First-principles data

A neutral cadmium vacancy (site 2 of 2) in ordered Cd₂Sn₂.₅Ge₀.₅O₈ (P-1) (relative to the pure elements, supercell of 26 atoms) was studied in SevenNet-l3i5 (machine-learned potential), where its defect formation energy equals 4.5 eV.

Within PET-OMat-S+D3(BJ) (machine-learned potential), a neutral S vacancy (site 2 of 6) in HfSn3S6Se2 (P3m1) (36-atom cell, from the pure elements) is found to have a defect formation energy of 1.6 eV.

Neutral interstitial oxygen in Hg₃SeTe₂ (P3m1) (relative to the pure elements, supercell of 36 atoms) was studied in r2SCAN, where its defect formation energy equals 0.0 eV.

The neutral oxygen self-interstitial in La₃InO₃ (C2/m) (relative to the pure elements, supercell of 28 atoms) was studied in PBEsol (remark: doubtful: it relaxed to a cell whose proportions differ from the given one's by over 8%), where its defect formation energy equals -4.2 eV.